Simulation summary

compound & space group & system & theory & calculated largest energy gap near the Fermi level [eV] & calculated ε(lowest unoccupied) − ε(highest occupied) [eV] & total magnetization of the cell [μ_B] & maximum site-projected spin moment [μ_B] \\
\hline
monoclinic Rb$_{2}$TlInI$_{4}$ & P2/m, no. 10 & Te$_{I}$ center (next to 2 In, 3 Rb and 1 Tl), 1-in-16 replacement & HSE06 hybrid DFT & 2.043 & 0.569 & 1 & 0.292 \\